formula, system, functional, remark, (+/0) level's depth below the conduction band minimum [eV], (0/-) level's depth below the conduction band minimum [eV], (+/0) level relative to the valence band maximum [eV], (0/-) level relative to the valence band maximum [eV]
substitutional N on the O site in amorphous Ga-Zn-O (Ga:Zn = 2:1), "O site, d(Ga–O) = 1.83, 1.84 Å and d(Zn–O) = 2.02 Å in the defect-free cell", r2SCAN, "a learned potential made the glass; not checked against measurements, and a related check on crystals missed; a single hole may be bound too weakly; one site in one model", 1.82, 0.40, 0.11, 1.54